Crystal  Space group  System  Method  Remark  Binding energy (positive if they attract) (F_O(+1) + S_O(+6) → F_O–S_O(+7)) [eV]
monoclinic HfO2  P21/c  F on O's site next to S on O's site  r²SCAN  F_O–S_O(+7) is lower with its parts further apart; F_O–S_O(+7) may not be converged; the host may rearrange around S_O(+6); S_O(+6) may not be converged; a level of F_O–S_O may be missing  -0.99